First-principles data

Calculations on CrNbCSi (R3m, rhombohedral) ((0001) biaxial strain, ε_∥ = +2%, ε_⊥ = 0) with PBEsol yield an average distance from each atom to its closest neighbor of 2.189 Å, a shortest Nb–X distance (X in the first shell) of 2.183 Å and a first-shell Nb bond distance (max.) of 2.183 Å. With PBE+D3(BJ), we obtain for ordered W0.5Mo0.5S1.5Te0.5 (P3m1, trigonal) ((0001) biaxial strain, ε_∥ = -4.5%, ε_⊥ = 0) an average distance from each atom to its closest neighbor of 2.434 Å, a shortest Te–X distance (X in the first shell) of 2.694 Å and a first-shell Te bond distance (max.) of 2.694 Å. With PBEsol, we obtain for Cu2FeSnS4 (Fmm2) (+1.12% shear strain between [010] and [100]) an average distance from each atom to its closest neighbor of 2.276 Å, a shortest Sn–X distance (X in the first shell) of 2.484 Å and a first-shell Sn bond distance (max.) of 2.486 Å. Calculations on Pb3SiGe4 (P3m1, trigonal) (lattice fixed to that of Sn3SiGe4) with PBEsol yield an average distance from each atom to its closest neighbor of 2.511 Å and an average of the 4 shortest interatomic distances from the Pb site of 2.660 Å. With PBEsol, we obtain for ordered In0.5Ga0.5Sb (C222, orthorhombic) (strained +4.5% in shear between [010] and [100]) an average distance from each atom to its closest neighbor of 2.873 Å, a shortest Ga–X distance (X in the first shell) of 2.835 Å and a first-shell Ga bond distance (max.) of 3.168 Å. With PBE, we obtain for the tantalum oxide Ta2O5 (Pmmn, orthorhombic) ((010) biaxial strain, ε_∥ = +2.25%, ε_⊥ = 0) an average distance from each atom to its closest neighbor of 1.916 Å, a shortest Ta–X distance (X in the first shell) of 1.847 Å and a first-shell Ta bond distance (max.) of 2.219 Å. With PBE, we obtain for the gadolinium gallium aluminum oxide GdGa2AlO6 (Cm, monoclinic) (lattice fixed to that of InGa2AlO6) an average distance from each atom to its closest neighbor of 1.861 Å and an average of the 6 shortest interatomic distances from the Gd site of 2.248 Å. With PBEsol, we obtain for a two-dimensional structure of lead sulfide PbS an average distance from each atom to its closest neighbor of 2.657 Å, a thickness d from the bottommost to the topmost atom of 2.813 Å, a lattice parameter a of 4.161 Å and an average of the 3 shortest interatomic distances from the Pb site of 2.850 Å.